Simulation summary

compound; symmetry; case; method; remark; result
CrAsS4; -; free-standing 2D crystal; LAK; not the ground state; ionization potential 6.44 eV
NiFeB2; -; (010) surface slab, around 7 Å in thickness, indices relative to the ordered structure's axes, outermost Fe exchanged for Mn; r2SCAN; -; "density of states within about 0.2 eV of the Fermi level 0.430 states/eV per atom; spin polarisation near the Fermi level -27.79 %; largest spin moment on one atom 3.089 μB"
ordered Mo0.5W0.5S2; #187; point defect Cr_Mo, 1 in every 4 substituted; LDA; doubtful; substitution energy 0.83 eV
cubic AlN; #216; (110) slab, 12.4 Å thick layer; PBE+D3; doubtful: it includes the strain energy of another functional's geometry; surface energy 2.62 J/m²
TaWS2Se2; P-6m2; P substituting for Se, 1 in 8; PBE+D3(BJ); doubtful; density of states within about 0.4 eV of the Fermi level 0.477 states/eV per atom
Rh3Si2; #164; -; WC; -; density of states within about 0.2 eV of the Fermi level 0.237 states/eV per atom
GeSi6; #8; neutral point defect V_Ge (site 1 of 2), 42-atom simulation cell; LDA; -; theoretical gap between filled and empty levels 0.000 eV
GaInAlTe2S2; #6; -; r2SCAN; doubtful: it includes the strain energy of another functional's geometry; formation energy -0.50 eV per atom